According to HSE06 on r2SCAN geometries, an O atom (bonded to 3 Ga at 1.90 to 2.09 Å) in Ga$_{2}$O$_{3}$ (amorphous) (defect-free, melt-quenched sample 4) (remark: such values missed their lab check; a learned potential made the glass) has a ¹⁷O C_Q of 4.95 MHz.
At the RPBE on r2SCAN+rVV10 geometries level, the short-circuited W(110)/Pca2_1-Hf$_{0.5}$Zr$_{0.5}$O$_{2}$(001)/W(110) heterostructure (8 cation planes thick, ordered alloy, bcc W strained to fit the film, abrupt single-domain model, polarization counted from cubic fluorite, with 1/2 F added for each outermost cation at its top interface, at the top electrode) (remark: the same calculation in r2SCAN+rVV10 missed its lab check; includes any change in the interface's bonding) shows a change in the interfacial barrier E$_{C}$ − E$_{F}$ on ferroelectric switching (P away from minus toward the electrode) of -0.48 eV.
At the CCSD(T)//ωB97X-D3(BJ) level, dissociative electron ionisation of an isolated BHI$_{2}$ molecule into BHI⁺, atomic iodine and 2 outgoing electrons (remark: not checked against measurements) shows a reaction threshold energy from thermochemistry at 0 K of 10.71 eV.
According to r2SCAN+rVV10, H$_{2}$O$_{2}$ on a distorted clean cubic TaN(100) surface (associative (non-dissociative) adsorption at 0.65 nm⁻²) (remark: this method missed its lab check; the thin slab distorts; the surface is metastable, as it has a lower form; at best metastable, as a reacted form is lower in r2SCAN+rVV10) has an adsorption energy E$_{ads}$ (negative = exothermic) of -1.22 eV.
According to optB88-vdW//rev-vdW-DF2, release of N,N'-dimethylacetamidinate from adsorbed Al(Me-amd)(CH$_{3}$) as Me-amd*, leaving Al(CH$_{3}$)*, on Al/Rh-terminated RhAl(110) (Me-amd: N,N'-dimethylacetamidinate) (remark: the same calculation in rev-vdW-DF2 missed its lab check) has a forward barrier E$_{a}$,fwd, referenced to the adsorbed reactant of 0.39 eV.
According to a collision-limit estimate on ωB97M(2)//PBE0-D3(BJ), the gas-phase reaction ReCl4 → ReCl3 + Cl (remark: not checked against measurements; a ground state's spin is unsure) has an upper bound on log10(k∞/s⁻¹) at 200 °C of -17.7, an upper bound on log10(k∞/s⁻¹) at 300 °C of -11.6 and an upper bound on log10(k∞/s⁻¹) at 400 °C of -7.3.
At the optB88-vdW on rev-vdW-DF2 geometries level, an ordered monolayer of the silanetriol C12H12O3Si (O-H* + R-Si(OH)3 → O-Si(OH)2R* + H2O, R = biphenyl-4-yl) on OH-terminated α-Al$_{2}$O$_{3}$(0001) with a bridging OH density of 15.3 nm⁻² (remark: this kind of calculation missed its lab check; the silanes aren't cross-linked) shows a grafting density that minimizes the energy per molecule (candidates 3.41 and 5.11) of 3.41 molecules/nm².
At the DFT-r2SCAN level, a Ga atom (bonded to 6 O at 1.90 to 2.16 Å) in amorphous In-Ga-Zn oxide (In:Ga:Zn = 1:4:1) (defect-free, quenched sample 2) (remark: such values missed their lab check; a learned potential made the glass) shows a ⁷¹Ga quadrupole coupling C_Q (eQV_zz/h) of -21.4 MHz and an EFG asymmetry parameter η of 0.68.
According to LAK, CaPtIn$_{2}$ [Cmcm] (r2SCAN cell and atomic positions, with b > c > a) has an areal ballistic conductance for transport normal to the (001) plane of 0.559 ×10¹⁵ S/m², an areal ballistic conductance for transport normal to the (100) plane of 0.500 ×10¹⁵ S/m², an areal ballistic conductance for transport normal to the (010) plane of 0.363 ×10¹⁵ S/m², an areal ballistic conductance for transport normal to the (110) plane of 0.485 ×10¹⁵ S/m², an areal ballistic conductance for transport normal to the (101) plane of 0.507 ×10¹⁵ S/m² and an areal ballistic conductance for transport normal to the (011) plane of 0.523 ×10¹⁵ S/m².
According to RPBE//r2SCAN+rVV10, the reaction S(g) → S(surface) on bare Ni(111) following sulfur adsorption, 4.8 × 10¹⁴ cm⁻² S added (in-plane supercell area: 0.62 nm2) (remark: r2SCAN+rVV10 missed its lab check; its electronic state is in doubt) has a ΔE$_{r}$ averaged over coverage from 0 to this value of -4.55 eV.
According to optB86b-vdW on r2SCAN geometries, Ru diffusing by the vacancy mechanism in W$_{2}$C (tungsten hemicarbide) [P$\bar{3}$1m] (W-site substitutional–vacancy pair, vacancy also on the W site) (remark: the same calculation in r2SCAN missed its lab check) has an activation energy of diffusion at a fixed vacancy concentration of 2.52 eV.
According to ωB97M-V//ωB97X-D3(BJ), the gas-phase dissociation c-C3H6 → C3H5 (SMILES [CH]1CC1) + H (parent molecule: cyclopropane) (remark: not checked against measurements) has a bond dissociation energy at 0 K of 4.61 eV.